DFT results

hexagonal Br2GaI (space group P6_3/mmc); GGA-PBEsol; elastic constant C44: -3.64 GPa
chalcopyrite CuGaS2 (space group I-42d); r²SCAN; elastic constant C44: 54.06 GPa; frequency of the highest optical mode at Γ in the computed cell: 360.3 cm^-1; ν_VRH: 0.304; longitudinal sound velocity vl (polycrystalline): 5.571 km/s; transverse elastic wave velocity in the polycrystal: 2.958 km/s; θD from the mean sound velocity: 371.4 K [observed: Debye temperature 356 K (limit T to 0 K)]
trigonal AlNi2Si2 (space group P-3m1); MACE-MPA-0 (machine-learned potential); elastic constant C44: 51.68 GPa; ν_VRH: 0.319; longitudinal sound velocity vl (polycrystalline): 6.688 km/s; transverse elastic wave velocity in the polycrystal: 3.451 km/s; θD from the mean sound velocity: 493.2 K
SnCSi (space group P-3m1); MACE-MPA-0 (machine-learned potential); elastic constant C44: 25.15 GPa; ν_VRH: 0.347; longitudinal sound velocity vl (polycrystalline): 5.505 km/s; transverse elastic wave velocity in the polycrystal: 2.665 km/s; θD from the mean sound velocity: 343.5 K
VGaF6 (space group R-3); CHGNet 0.3.0 (machine-learned potential); elastic constant C44: 44.19 GPa; ν_VRH: 0.099; longitudinal sound velocity vl (polycrystalline): 3.956 km/s; transverse elastic wave velocity in the polycrystal: 2.639 km/s; θD from the mean sound velocity: 365.8 K
trigonal Ca2GeS3 (space group P-3m1); PET-MAD-S 1.6 (machine-learned potential); elastic constant C44: 50.11 GPa; ν_VRH: 0.227; longitudinal sound velocity vl (polycrystalline): 6.121 km/s; transverse elastic wave velocity in the polycrystal: 3.637 km/s; θD from the mean sound velocity: 424.9 K
K2PbF2Cl2 (space group I4/mmm); SevenNet-l3i5 (machine-learned potential); elastic constant C44: 5.98 GPa; ν_VRH: 0.300; longitudinal sound velocity vl (polycrystalline): 3.351 km/s; transverse elastic wave velocity in the polycrystal: 1.790 km/s; θD from the mean sound velocity: 196.4 K
Al3NP2 (space group P3m1); GGA-PBEsol; elastic constant C44: 42.28 GPa; ν_VRH: 0.299; empirically predicted hardness HV: 7.172 GPa; longitudinal sound velocity vl (polycrystalline): 8.013 km/s; transverse elastic wave velocity in the polycrystal: 4.289 km/s; θD from the mean sound velocity: 556.6 K
BeAg2SnTe4 (space group I-4); MACE-MPA-0 (machine-learned potential); elastic constant C44: 19.96 GPa; frequency of the highest optical mode at Γ in the computed cell: 440.1 cm^-1; ν_VRH: 0.344; longitudinal sound velocity vl (polycrystalline): 3.213 km/s; transverse elastic wave velocity in the polycrystal: 1.566 km/s; θD from the mean sound velocity: 166.8 K
tetragonal CuNaSe4SnZn (space group I-4); PET-MAD-S 1.6 (machine-learned potential); elastic constant C44: 18.59 GPa; ν_VRH: 0.371; longitudinal sound velocity vl (polycrystalline): 3.675 km/s; transverse elastic wave velocity in the polycrystal: 1.665 km/s; θD from the mean sound velocity: 189.5 K
Mg4RhCu (space group I422); PET-OMat-S (machine-learned potential); elastic constant C44: 29.23 GPa; ν_VRH: 0.308; longitudinal sound velocity vl (polycrystalline): 4.934 km/s; transverse elastic wave velocity in the polycrystal: 2.598 km/s; θD from the mean sound velocity: 328.4 K
tetragonal Ge2HfPd (space group P4/mmm); HSE06; elastic constant C44: 24.42 GPa
RbK2LuBr6 (space group R3); MACE-MPA-0 (machine-learned potential); elastic constant C44: 5.16 GPa; ν_VRH: 0.337; longitudinal sound velocity vl (polycrystalline): 2.272 km/s; transverse elastic wave velocity in the polycrystal: 1.128 km/s; θD from the mean sound velocity: 109.2 K
rhombohedral CaO6Sb2Ti (space group R3); GGA-PBEsol; elastic constant C44: 19.97 GPa; frequency of the highest optical mode at Γ in the computed cell: 674.7 cm^-1; ν_VRH: 0.320
rhombohedral Bi2CrInO6 (space group R3); SevenNet-l3i5 (machine-learned potential); elastic constant C44: 45.42 GPa; ν_VRH: 0.324; longitudinal sound velocity vl (polycrystalline): 4.457 km/s; transverse elastic wave velocity in the polycrystal: 2.274 km/s; θD from the mean sound velocity: 317.1 K
Ti5Ru4Al (space group P4/mmm); MACE-MPA-0 (machine-learned potential); elastic constant C44: 79.04 GPa; ν_VRH: 0.316; longitudinal sound velocity vl (polycrystalline): 6.181 km/s; transverse elastic wave velocity in the polycrystal: 3.205 km/s; θD from the mean sound velocity: 434.4 K